Computed values

At the HSE06 level, Sc on Zr's site next to Ta on Zr's site in monoclinic ZrO2 in P21/c (charge -1, spin 1/2, about C1 symmetry, nucleus: Zr with 7 O at 2.05 to 2.28 Å, 3.45 Å from the atom with the most spin) (remark: not checked against measurements) shows a ⁹¹Zr quadrupole coupling constant C$_{Q}$ of -23.2 MHz and an EFG asymmetry parameter η of 0.14. At the LC-ωPBE-D3(BJ)/SMD//B3LYP-D4 level, the aqueous cleavage of the Ge-Si bond of Ge(OH)F2-SiH3 (a cluster model of SiGe) by F⁻ (3 further explicit waters, etchant at 1 mol/L, associative path) (remark: this method missed its lab check; ωB97M-V's barriers for Ge and SiGe are far above those from measured etch rates) shows a free energy of activation ΔG$_{act}$ (25 °C, max. rise from reactants or any prior minimum) of 166.3 kJ/mol and a per-bond log10 TST rate (rate in s⁻¹) for 1 M etchant at T = 25 °C of -16.3. At the optB88-vdW//rev-vdW-DF2 level, the reaction Rh(CH2CHCHCH2)(Cp)* → Rh(cyclo[CCHCHCHCH])(CH2CHCHCH2)* + H* on Rh(111) precovered with 7.6 CO per nm² (supercell area of 1.57 nm²) (remark: the same calculation in rev-vdW-DF2 missed its lab check on clean surfaces' barriers; the barrier may be too low, as DFT didn't follow the whole path) shows an E$_{a}$,app (from the gas-phase reactant) of -1.68 eV and a coverage-induced shift of the transition-state energy from its clean-surface value, both relative to the gas phase of 0.54 eV. According to RPBE+D4, C substituting for Si at the coincidence interface of tetragonal MoSi$_{2}$(110) with bilayer graphene (one solute atom per 0.71 nm², matched at 4:13 surface cells, rotated by 13.9°, graphene strained by 2.1% and 1.8%) (remark: the same calculation in r2SCAN missed its lab check; an idealized interface, with no sites tried inside the graphene) has a Δ(2γ_int) per solute atom in the Rice-Wang model, solute on the MoSi$_{2}$ fracture surface (negative = embrittling) of -0.01 eV. According to r2SCAN+rVV10//rev-vdW-DF2, C$_{2}$H$_{6}$* → 2 CH$_{3}$* on Al/Ru-terminated RuAl(110) (remark: not checked against measurements; the slab's lower magnetic state isn't used) has a reaction energy relative to isolated adsorbed species, without coadsorbate interactions of 0.00 eV. At the r2SCAN+rVV10 level, a 2-atom In cluster on monolayer 1T-SnS2 (lowest form found, unreacted with the surface) (remark: this method missed its lab check) shows an E$_{b}$ = [n E$_{adatom}$/slab − E$_{cluster}$/slab − (n − 1) E$_{slab}$]/n of -0.10 eV, an energy required to detach a single atom from the cluster onto the bare surface as an isolated adatom of -0.20 eV and an average binding energy per atom of the supported cluster, free-atom reference (positive = bound) of 2.27 eV. According to LAK with a full core hole on r2SCAN geometries, an O atom (of a hydroxyl; neighbours In at 2.16 Å (which has 6 O), In at 2.20 Å (6 O), In at 2.36 Å (6 O); H at 0.975 Å; 0.98 Å from the defect) at interstitial H (charge +1; as a hydroxyl; nearest metals In at 2.5 Å, Zn at 2.6 Å, In at 2.6 Å, Zn at 2.7 Å and Zn at 2.8 Å) in amorphous In-Ga-Zn oxide (In:Ga:Zn = 2:1:3) (1 eV broadening, energy scale calibrated to ZnO's measured peak) (remark: such values missed their lab check; a learned potential made the glass) has an O K-edge absorption onset at a cross section of 0.25 Mb of 533.58 eV, an intensity-weighted mean energy of the O K-edge absorption (528–548 eV) of 539.26 eV, an O K-edge XAS peak position (1st of 3 peaks) of 535.7 eV, a position of the 2nd of 3 oxygen K-edge absorption peaks of 537.7 eV and an energy of the 3rd of 3 absorption maxima at the oxygen K edge of 540.5 eV. At the HSE06 level, an O atom (bonded to 3 Al at 1.77 to 1.82 Å; 2.2 Å from the defect's centre; 2.8 Å into the amorphous Al2O3 from the interface) at an O vacancy (charge 0; 2.6 Å into the amorphous Al2O3 from the interface) in a stack of amorphous Al2O3 on amorphous SiO2 (remark: one small model of the interface) shows a ground-state intrinsic atomic orbital charge q$_{IAO}$ of O of -0.89 e. According to r2SCAN, an O atom (bonded to 2 Ga and 1 Zn; 3.04 Å from the defect) at interstitial H (charge -1; as H on metal; nearest metals Zn at 1.6 Å, Zn at 1.8 Å, Ga at 3.1 Å, Ga at 3.2 Å and Zn at 3.3 Å) in amorphous oxide of Ga and Zn in the atomic ratio 1:1 (remark: not checked against measurements; a learned potential made the glass; usually not the lowest form at this charge; without the cell's charged background, about 0.2 eV higher per unit of positive charge; with the core hole its sign may differ) has an O 1s binding energy shift without final-state effects, relative to the O average in the defect-free film of -0.46 eV and a defect-induced initial-state shift in the O 1s binding energy of the same atom of -0.09 eV. According to RPBE ΔSCF on r2SCAN+rVV10 geometries, an O atom (bonded to C; O-C 1.14 Å; one of 3 alike) of intact adsorbed dicobalt hexacarbonyl tert-butylacetylene on bare, unpassivated NiSi(010) (space group No. 62, Pnma setting, b shortest) (adsorbed at a surface density of 0.44 × 10¹⁴ per cm²) (remark: not checked against measurements; the thin slab distorts; the surface is metastable, as it has a lower form; partly dissociated, with a bond stretched by over 18%; a bond of the surface opens; a charge-transfer final state, so the main line may lie higher) has a ΔE$_{B}$(O 1s) + Φ(adsorbate-free surface), relative to gaseous Co2(CO)6(HC≡CtBu), O bonded to C of -2.07 eV. According to r2SCAN, interstitially incorporated W in amorphous Si$_{4}$O$_{5}$N$_{2}$ (charge state 0, averaged over the lowest-energy site in each cell) (remark: this method missed its lab check; a learned potential made the glass) has a first-neighbour distance of the W atom of 1.98 angstrom. At the RPBE ΔSCF on r2SCAN+rVV10 geometries level, an N atom (in C11H24N3Zr, which has no bond to the surface; bonded to H, 2 C and Zr) of reacted ZrCp(NMe2)3 (turned into C11H24N3Zr (with H from the slab, with no bond to the surface)) on ruthenium (0001) bearing a complete H adlayer in the fcc positions (adsorbed at a surface density of 0.99 × 10¹⁴ per cm²) (remark: not checked against measurements; other products may be lower; the hole is probably overscreened in this small cell; a charge-transfer final state, so the main line may lie higher) shows a core-level N 1s binding-energy shift (relative to N bonded to 2 C and Zr in gaseous ZrCp(NMe2)3, a mean over 3 such atoms, after adding the adsorbate-free surface's work function) of 2.75 eV. According to HSE06 + one-dimensional multiphonon theory, In on Hf's site in HfO2 in Pca21 (net spin 2 μB at charge +1 and 1 μB at charge 0) (remark: the same atoms are lower as another defect; such values missed their lab check badly, and real capture can be far faster) has a direct multiphonon hole capture cross-section at room temperature, charge state 0 of 1.6e-15 cm², a direct multiphonon hole capture cross-section at 150 K, charge state 0 of 7.5e-16 cm², a direct multiphonon hole capture cross-section at 450 K, charge state 0 of 2.3e-15 cm², a nonradiative hole capture coefficient at room temperature, direct multiphonon emission, for a centre initially in charge state 0 of 9.8e-09 cm³/s and a thermal activation energy of σ$_{p}$ near 300 K, hole capture by the defect in charge state 0 of 0.03 eV. According to HSE06 ΔSCF on r2SCAN+rVV10 geometries, an N atom (in a molecule with no bond to the surface; bonded to 2 C and Si; one of 2 alike) of intact adsorbed SiMe2(NMe2)2 on amorphous Si3N4 with 4.3 NH2 and 4.3 NH per nm² (coverage 0.86 per nm²) (remark: not checked against measurements; one small patch, and a learned potential made the glass; the surface is metastable, as it has a lower form) has a N 1s core-electron binding energy shift (ΔCEBE) from N with 2 C and one Si as bonded neighbors in an isolated Me2Si(NMe2)2 molecule of -0.60 eV. At the transition-state theory on r2SCAN+rVV10 level, the reaction Si-C + H2 → Si-H + H-C of one molecule with one Si-C bond in amorphous SiCN:H with a hydrogen content of 21 at.% (simulation cell Si$_{46}$N$_{32}$C$_{26}$H$_{28}$) (single site selected for a low product, r(Si–C) = 1.9 Å, 2 N + 2 C on the attacked Si, 3 Si on the leaving C, angles to the bond 110°/117°) (remark: not checked against measurements; the glass is a bond-switching model; other bonds change too; no tunnelling or back reaction) shows a decadic logarithm of the kinetic prefactor in s⁻¹ with the zero-point vibrational term at 25 °C of 13.4, a decadic logarithm of the kinetic prefactor in s⁻¹ with the zero-point vibrational term at 400 °C of 13.2 and a decadic logarithm of the kinetic prefactor in s⁻¹ with the zero-point vibrational term at 900 °C of 13.2. According to HSE06, a dangling bond on a Si atom back-bonded to three Si atoms, with Cl added, near the interface between HfSiO$_{4}$ and Si(001) (top interface HfSiO$_{4}$/Si(001), no. 1, 0.7 Å on the Si side) (remark: one site in one model; the site was built around H, so may be tight; a lower structure may be missing; not checked against measurements) has a defect passivation energy with chemical potentials set by Cl$_{2}$ molecules (Fermi energy at Si midgap, negative if exothermic) of -2.06 eV and an energy of the passivation reaction consuming HCl and liberating 1/2 H$_{2}$, for a Fermi level in the middle of the Si gap (negative values exothermic) of -1.08 eV. According to PBEsol, the band of the O-H stretch of OH bonded to Ga (one mode per cell) at the reacting site after the step O-MoO2Cl* + H2O → O-MoO2(OH)* + HCl (earlier: MoO2Cl2 binds at O-H and loses Cl as HCl) on amorphous InGaZnO$_{4}$ slab bearing 6.9 OH per square nanometer of surface (1.2 nm² surface cell) (remark: not checked against measurements; one small patch, and a learned potential made the glass; the product may have lower forms; rough, from few k-points) has an integrated IR absorption intensity per cell, summed over both in-plane polarisations of 53 km/mol. According to r2SCAN, the fcc Rh(111) / about 10 Å of melt-quenched Ta2N / fcc Rh(111) junction (mean of 3 small samples, listed from the bottom up, close-packed rows parallel, the two leads aligned) (remark: this method missed its lab check; a learned potential made the glass; the film has at least partly crystallized; it has moments that may be an artifact) has a rigid work of separation at the weakest rigid cut of 3.45 J m⁻² and a work of separation after relaxation at the weakest rigid cleavage plane of 3.07 J m⁻². According to DD-RSH-CAM, interstitial Pd in rhombohedral YOF in R-3m (remark: a further charge may be stable; a lower state may be missing; the carriers may be the host's own; a charge may not be stable; this method missed its lab check) has a most positive stable charge state of 4 e. At the HISS level, O vacancy near the amorphous ZrO$_{2}$/amorphous Al$_{2}$O$_{3}$ interface (2.0 Å from interface 1 in a-ZrO$_{2}$, coordinated by 3 Zr) (remark: one site in one model; shallow levels aren't counted; the defect moves or rebonds away from this site; a lower structure may be missing) shows a stable charge state at the a-ZrO$_{2}$ VBM of 2 e and a thermodynamically stable charge state for E$_{F}$ at the a-ZrO$_{2}$ CBM of -2 e. According to HSE06 on r2SCAN geometries, an O atom (bonded to 3 Zn; to 4 Zn without the defect; 3.64 Å from the defect) at interstitial H (charge -1; as a hydroxyl; nearest metals Zn at 2.5 Å, Zn at 2.5 Å, Zn at 2.6 Å, Zn at 2.6 Å and Zn at 2.9 Å) in amorphous oxide of Ga and Zn in the atomic ratio 1:5 (remark: such values missed their lab check; a learned potential made the glass; it may ionize in a larger cell; metals trap two of the electrons, and in HSE06 such forms are almost never as stable as charge +1; includes a lasting rearrangement of the glass) has a ¹⁷O QCC (C_Q) of 3.35 MHz. At the LAK on r2SCAN geometries level, an O atom (neighbours Zn at 1.89 Å (which has 4 O), In at 2.20 Å (3 O), In at 2.21 Å (6 O), In at 2.25 Å (6 O); 3.64 Å from the defect) at an O vacancy holding one H (charge 0; as H on metal; the missing O was bonded to 2 In and 1 Zn; nearest metals Zn at 1.9 Å, In at 1.9 Å, In at 2.9 Å, In at 2.9 Å and Ga at 3.2 Å) in amorphous In-Ga-Zn-O (In:Ga:Zn = 4:2:3) (remark: not checked against measurements; a learned potential made the glass; this form is never the stable one in HSE06) shows a contact hyperfine parameter for O-17 of -53.5 MHz, a ¹⁷O hyperfine tensor eigenvalue closest to zero of -39.1 MHz, an intermediate-magnitude principal component of the oxygen-17 hyperfine interaction of -39.3 MHz and a principal ¹⁷O hyperfine coupling constant of largest magnitude of -82.1 MHz. At the r2SCAN level, an ordered substitutional alloy with S occupying 1/16 of the W sites in W (tungsten) in No. 229 (neutral W$_{15}$S supercell, space group P4mm) (remark: good to about 1 Å³) shows a ΔV per S atom vs. the undoped host of -0.5 Å^3. According to r2SCAN, a defect pair of substitutional Al on the La site and substitutional Ge on the La site in A-lanthanum oxide (charge -3, at a 4-fold site of O, C1 symmetry, local vibrational mode: the 2nd highest of 4, mainly a stretch of O-Al) (remark: its lab check passed, but had no case like this) has a ν$_{harm}$ of 681 cm-1 and a harmonic wavenumber after ¹⁶O → ¹⁸O isotopic substitution of one oxygen atom 1.79 Å from the defect's aluminum of 657 cm-1.